Task: estimate the r2SCAN+rVV10 result for the band of the symmetric Si-Cl stretch of Cl bonded to Si (mixed with the skeletal bend at Si bonded to two Cl, O and Si; Si-Si stretch of Si bonded to three Cl and Si; the lower in wavenumber of 2 such; one mode per cell) at the reacting site after the step O-H* + Si2Cl6 → O-Si(SiCl3)Cl2* + HCl (SiCl3 = trichlorosilyl) on a-SiO2 (4.1 OH/nm²) (slab model with a cell area of 1.5 nm²) (remark: such values missed their lab check in r2SCAN+rVV10; one small patch, and a learned potential made the glass; the product may have lower forms; less sure, as it couples to atoms that were held).
Answer: harmonic wavenumber 382 cm-1 and harmonic wavenumber with D in place of H 383 cm-1